{"compound": "PdZnAl₄", "space_group": "I422, tetragonal", "method": "PET-OMAD-S (machine-learned potential)", "bulk modulus [GPa]": 102}